C₈H₈AgN₃O₃ (P1̄, #2)
functional: HSE06
calculated band-gap energy: 3.81 eV

Mg₃Ga₂Cl₈ (C2/m, #12)
functional: r2SCAN+rVV10
calculated band-gap energy: 4.25 eV

LiLa2OsO6 (P21/c)
functional: HSE06
calculated band-gap energy: 2.40 eV

YFeBC (P4/nmm, #129)
functional: r2SCAN
calculated band-gap energy: 0.00 eV